We ran r2SCAN, of the electrons alone, at long wavelengths on high-temperature monoclinic BiO₄P and found that its index of refraction (n) is 1.948 and its birefringence Δn is 0.118. When O₆ScTaTi (P2₁/c) is calculated with r2SCAN, of the electrons alone, at long wavelengths, the index of refraction (n) is 2.269 and the birefringence Δn is 0.112. When CuTe₂Y (P3m1) is calculated with r2SCAN, of the electrons alone, the index of refraction (n) is 3.250 and the birefringence Δn is 0.036. When GaO₈RbSe₂ (P321) is calculated with r2SCAN, of the electrons alone, at long wavelengths, the index of refraction (n) is 1.660 and the birefringence Δn is 0.041. When Ca4Ti3O10 (Pbca) is calculated with r2SCAN, of the electrons alone, at long wavelengths, the index of refraction (n) is 2.254 and the birefringence Δn is 0.036. When AsMg₂PZn (P2/m) is calculated with r2SCAN, of the electrons alone, at long wavelengths, the index of refraction (n) is 3.175 and the birefringence Δn is 0.097. We ran r2SCAN, of the electrons alone, at long wavelengths on CsSbB2O6 (Pna21) and found that its index of refraction (n) is 1.726 and its birefringence Δn is 0.074. We ran r2SCAN, of the electrons alone, at long wavelengths on Ag₂BaO₄ (I4₁/a) and found that its index of refraction (n) is 2.650 and its birefringence Δn is 0.573. We ran r2SCAN, of the electrons alone, at long wavelengths on BiPaO4 (Pmmn) and found that its index of refraction (n) is 2.500 and its birefringence Δn is 0.088. When monoclinic AlNbO4 (C2/m) is calculated with r2SCAN, of the electrons alone, at long wavelengths, the index of refraction (n) is 1.975 and the birefringence Δn is 0.120. Experimentally, Mg3SiO4F2 (Pnma) has a refractive index of 1.573 (norbergite, at 589 nm). We ran r2SCAN, of the electrons alone, at long wavelengths on Mg3SiO4F2 (Pnma) and found that its index of refraction (n) is 1.567 and its birefringence Δn is 0.024. We ran PBEsol, of the electrons alone, at long wavelengths on AlF₄Na (C2) and found that its index of refraction (n) is 1.333 and its birefringence Δn is 0.014. We ran r2SCAN, of the electrons alone, at long wavelengths on BeF₅RbSr (P3m1) and found that its index of refraction (n) is 1.451 and its birefringence Δn is 0.011. When Mg5ScAl7Si5N18 (P1) is calculated with r2SCAN, of the electrons alone, at long wavelengths, the index of refraction (n) is 2.072. We ran r2SCAN, of the electrons alone, at long wavelengths on CsO₁₂Se₂V₃ (P6₃) and found that its index of refraction (n) is 2.052 and its birefringence Δn is 0.293. We ran r2SCAN, of the electrons alone, at long wavelengths on CsTaF6 (Ia-3) and found that its index of refraction (n) is 1.415 and its birefringence Δn is 0.000.